Calculated properties

Within HSE06, orthorhombic ZnGeN2 (Pna21) is found to have a p-type Fermi surface complexity factor calculated with the HSE06 hybrid functional of 1.4, a HSE06 hole effective mass along the lightest direction of 0.75 m0, a HSE06 hole effective mass along the heaviest direction of 2.17 m0, a minimum vertical separation between the two highest valence bands near the VBM (HSE06) of 0.02 eV, an assured hole Fermi surface complexity factor (HSE06) of 1.4 and an assured m*_DOS,h (HSE06) of 1.57 m0.